- gaseous FeH(CO)4, name: tetracarbonylhydridoiron: ωB97M-V without VV10//ωB97X-D3(BJ) (remark: not checked against measurements) static electronic polarizability (αxx + αyy + αzz)/3 13.5 Å³